Sc$_4$AgZn$_2$Ga in R$\bar{3}$m, No. 166 | r2SCAN | imaginary part of the interband dielectric function at 0.5 eV: 28 | imaginary part of the interband dielectric function at 0.75 eV: 11 | imaginary part of the interband dielectric function at 1 eV: 12 | imaginary part of the interband dielectric function at 1.25 eV: 16 | imaginary part of the interband dielectric function at 1.5 eV: 17 | imaginary part of the interband dielectric function at 2 eV: 16
NaMnPaN3 in C2/m | r2SCAN | nearest-neighbour bond length d(Mn–N): 1.90 Å | nearest-neighbour bond length d(Pa–N): 2.29 Å | nearest-neighbour bond length d(Na–N): 2.53 Å
VNi$_2$Rh in Pmmn, No. 59 | r2SCAN | product of resistivity and electron mean free path along the least favourable axis: 25.1 ×10⁻¹⁶ Ω m²
dravite (NaMg$_3$Al$_6$Si$_6$O$_{18}$(BO$_3$)$_3$(OH)$_4$) | r2SCAN | electron density-of-states effective mass: 0.52 m0 | conduction-band effective DOS at 300 K: 9.4e+18 cm⁻³ | spacing of the two lowest CBs: 1.76 eV | m$_h$: 4.6 m0 | m*$_{DOS}$,h: 4.9 m0 | effective valence band density of states (300 K): 2.7e+20 cm⁻³
La2YbSnO6 in R-3 | r2SCAN | hull distance: 109 meV/atom | atomisation energy per atom: 6.09 eV/atom | density ρ: 7.60 g/cm³ | DFT+SOC formation energy: -3.067 eV/atom
K$_5$AlW$_6$O$_{22}$ in C2, No. 5 | r2SCAN | O 2p electron count per atom (filled states): 4.9 | DOS-weighted average of E − E$_{VBM}$ over occupied O 2p states: -2.09 eV
Ba2LuRuO6 in Fm-3m | r2SCAN | bulk/shear modulus ratio: 1.67 | longitudinal speed of sound: 6.05 km s⁻¹ | shear sound velocity: 3.49 km s⁻¹ | average speed of sound: 3.88 km s⁻¹ | characteristic Debye temperature Θ: 477 K | minimal lattice thermal conductivity (k$_{min}$): 1.2 W m⁻¹ K⁻¹
Sc$_4$BiP$_3$ in P6$_3$/mmc, No. 194 | r2SCAN | imaginary part of the interband dielectric function at 3 eV: 13 | imaginary part of the interband dielectric function at 5 eV: 8.5
FrEuSb in P4/nmm, 121Sb Mössbauer spectrum | r2SCAN+rVV10 | isomer shift (IS) at the Sb site relative to InSb: 1.17 mm/s | e²qQ for Sb: -2.20 mm/s | main component V$_{zz}$ of the EFG tensor at Sb: 5.02 ×10²¹ V/m² | quadrupole asymmetry parameter for antimony: 0.00
BiFeVO5 in P-1 | r2SCAN+U | G: 32.0 GPa | Young's modulus E: 81.0 GPa | Poisson ratio: 0.27 | density ρ: 5.94 g/cm³ | hydrostatic bulk modulus: 54.9 GPa | elastic anisotropy index Aᵁ: 1.9
LiLaPd2Ge2 in P-3m1 | r2SCAN | nearest-neighbour bond length d(Pd–Ge): 2.51 Å | nearest-neighbour bond length d(Li–Pd): 2.66 Å | nearest-neighbour bond length d(La–Ge): 3.16 Å
Na3MnH8 in I-42m | r2SCAN | G: 22.9 GPa | Young's modulus E: 57.4 GPa | Poisson ratio: 0.26 | density ρ: 2.08 g/cm³ | hydrostatic bulk modulus: 38.8 GPa | elastic anisotropy index Aᵁ: 0.56
ZrRhZn2 in Pmmn | r2SCAN | imaginary part of the interband dielectric function at 0.5 eV: 18 | imaginary part of the interband dielectric function at 0.75 eV: 13 | imaginary part of the interband dielectric function at 1 eV: 13 | imaginary part of the interband dielectric function at 1.25 eV: 25 | imaginary part of the interband dielectric function at 1.5 eV: 28 | imaginary part of the interband dielectric function at 2 eV: 24
orthorhombic Ba2SnSbS5 in Cmc2_1 | HSE06 | calculated band gap E$_g$: 0.0 eV
Cu$_2$GeTeS$_2$ in Imm2, No. 44 | r2SCAN | VB1–VB2 splitting: 0.17 eV
Sn$_3$Sb$_8$ in R$\bar{3}$m, No. 166 | r2SCAN+rVV10 | ΔH$_f$: 0.0 eV/atom
Nb2Co2InSb in I-42d | HSE06 | calculated minimum vertical gap between the valence and conduction bands: 0.95 eV | calculated electronic band gap E$_g$ with SOC included: 0.89 eV | calculated direct band gap with SOC: 0.89 eV
C$_6$H$_7$Br$_2$N in P2$_1$/c, No. 14 | r2SCAN+rVV10 | C 2p electron count per atom (filled states): 2.8 | DOS-weighted average of E − E$_{VBM}$ over occupied C 2p states: -5.37 eV | H 1s electron count per atom (filled states): 0.6 | DOS-weighted average of E − E$_{VBM}$ over occupied H 1s states: -6.26 eV | N 2p electron count per atom (filled states): 3.2 | DOS-weighted average of E − E$_{VBM}$ over occupied N 2p states: -6.78 eV
Ta$_4$W$_3$Mo in Pmmm, No. 47 | r2SCAN | real part of the dielectric function at 633 nm: -3.1 | imaginary part of the relative permittivity at 633 nm: 15
La$_2$InBi$_5$ in Cmmm, No. 65 | r2SCAN+rVV10 | DOS at E$_F$ with SOC: 0.55 per eV per atom
CaCu8Zn4 in I4/mmm | r2SCAN | volume: 14 Å³/atom
MgInAlO$_4$ in P4$_1$22, No. 91 | r2SCAN shifted to the HSE06 gap | threshold energy for direct absorption of 1 per micrometer: 4.17 eV | calculated absorption onset energy minus bandgap: 0.01 eV | threshold energy for direct absorption of 10 per micrometer: 4.68 eV | optical absorption coefficient for vertical transitions at a wavelength of 589 nm: 0.00 per μm | η$_{max}$ of an ideal 0.5 μm thick solar cell (direct transitions only): 0.0 %
Pt$_4$Ag in Immm, No. 71 | r2SCAN | product of resistivity and electron mean free path along the least favourable axis: 16.8 ×10⁻¹⁶ Ω m² | transport spin polarization: 11 %
BaIr2In3 in Cmcm | r2SCAN | DOS at E$_F$ with SOC: 0.48 per eV per atom
Sc$_2$PtSi$_2$ in Immm, No. 71 | r2SCAN | ΔH$_f$: -1.0 eV/atom
SrY$_2$S$_3$ in Immm, No. 71 | r2SCAN | lightness (L*): 73 | color coordinate a*: 12 | b*: 74 | metric chroma C*$_{ab}$: 75
V$_3$Mo$_2$Fe in P4/mmm, No. 123 | r2SCAN | reflection dip wavelength λ$_{dip}$: 410 nm | minimum reflectance of the dip: 54 %
Ba$_8$AgAu$_2$N in Cmmm, No. 65 | r2SCAN | reflection dip wavelength λ$_{dip}$: 490 nm | minimum reflectance of the dip: 31 %
Mn$_2$ScInO$_6$ in R3, No. 146 | r2SCAN+U | bulk/shear modulus ratio: 2.32 | longitudinal speed of sound: 7.10 km s⁻¹ | shear sound velocity: 3.71 km s⁻¹ | average speed of sound: 4.15 km s⁻¹ | characteristic Debye temperature Θ: 553 K | minimal lattice thermal conductivity (k$_{min}$): 1.6 W m⁻¹ K⁻¹
Sc$_2$AsS in R$\bar{3}$m, No. 166 | r2SCAN | C11: 179 GPa | C12: 48.0 GPa | C13: 61.7 GPa | C33: 163 GPa | C44: 80.0 GPa | C14: 18.7 GPa
RbMg2Zn2P3 in R-3m | r2SCAN | calculated band gap E$_g$: 0.6 eV
Cs$_3$CoCl$_7$ in P2$_1$/c, No. 14 | r2SCAN+U+rVV10 | bulk/shear modulus ratio: 2.22 | longitudinal speed of sound: 2.96 km s⁻¹ | shear sound velocity: 1.57 km s⁻¹ | average speed of sound: 1.75 km s⁻¹ | characteristic Debye temperature Θ: 168 K | minimal lattice thermal conductivity (k$_{min}$): 0.35 W m⁻¹ K⁻¹